## Y2Co2In3 (space group C2/m)
r2SCAN results
partial DOS of Y 4d states at EF per eV and Y atom: 0.70
partial DOS of Co 3d states at EF per eV and Co atom: 0.46
partial DOS of In 5s states at EF per eV and In atom: 0.037
partial DOS of In 5p states at EF per eV and In atom: 0.29

## CaYPd4Ga2 (space group P-6m2)
r2SCAN results
partial DOS of Ca 3d states at EF per eV and Ca atom: 0.31
partial DOS of Y 4d states at EF per eV and Y atom: 0.67
partial DOS of Pd 4d states at EF per eV and Pd atom: 0.18
partial DOS of Ga 4s states at EF per eV and Ga atom: 0.054
partial DOS of Ga 4p states at EF per eV and Ga atom: 0.67

## TaNb6Sn (space group Pm-3)
r2SCAN results
partial DOS of Ta 5d states at EF per eV and Ta atom: 0.65
partial DOS of Nb 4d states at EF per eV and Nb atom: 0.88
partial DOS of Sn 5s states at EF per eV and Sn atom: 0.016
partial DOS of Sn 5p states at EF per eV and Sn atom: 0.067

## La6As2TeS3 (space group C2/m)
r2SCAN+rVV10 results
partial DOS of S 3p states at EF per eV and S atom: 0.045